Computed values

When an O atom (bonded to 1 H at 0.96 Å, 1 Si at 1.67 Å and 1 Hf at 2.30 Å; bonded to the added H; 0.9 Å into the amorphous SiO2 from the interface) at interstitial H (charge +1; 1.4 Å into the amorphous SiO2 from the interface) in a stack of amorphous SiO2 with an orthorhombic HfO2(100) overlayer is calculated with HSE06 ΔSCF (remark: atoms' shifts narrowly missed their lab check; one small model of the interface; includes this model's interface dipole), the O 1s core-level binding energy shift, referenced to the mean line inside orthorhombic HfO2 without the defect is 3.03 eV.